- CsCrSe2(11-20) surface (space group R-3m, rhombohedral), d_slab = 7.7 Å: r2SCAN+rVV10 electron affinity 2.9 eV
- tricalcium silicate (space group P63mc, hexagonal), point defect Ge_Si, 1 out of 4: HSE06 calculated widest gap near the Fermi level 4.173 eV, calculated gap between filled and empty levels 4.173 eV
- Hf7C3 (space group R-3m), neutral Hf vacancy (site 2 of 4), 30-atom cell, Hf-rich: optB86b-vdW (remark: doubtful: it includes the strain energy of another functional's geometry) formation energy 7.8 eV
- ZnGa2SiAs4 (space group I-42m, tetragonal), point defect Cd_Ga, 1 out of 10: HSE06 calculated widest gap near the Fermi level 1.592 eV, calculated gap between filled and empty levels 0.000 eV